Calculated properties

Compound, Space group, Case, Functional, Remark, Result
L12 Ni3Pt, Pm-3m, +0.75% biaxial strain in the (001) plane, GGA-PBE, -, DOS within ~0.2 eV of E_F 1.641 states/eV per atom; Fermi-surface average of v_F 2.497 10⁵ m/s; electron spin polarization in an energy window around E_F -67.99 %; maximum site-projected spin moment 0.728 μ_B; E(ε) − E(0) 1.026 meV/atom; mean biaxial stress (tension positive) 1.867 GPa
Ga4TeSe3, #156, "ε_[11-20] = +1.2%, uniaxial", PBE+D3(BJ), -, lowest optical phonon frequency at Γ (imaginary shown as negative) 18.60 cm^-1
Cd2SeTe, #156, ε_biax = +2.25% in the (0001) plane, GGA-PBE, without LO-TO splitting, highest-frequency Γ mode without LO–TO splitting 161 cm^-1
Sn4Ni3Co3TeS3, #8, "ε_[010] = -1.6%, uniaxial", r²SCAN, -, DOS within ~0.4 eV of E_F 0.595 states/eV per atom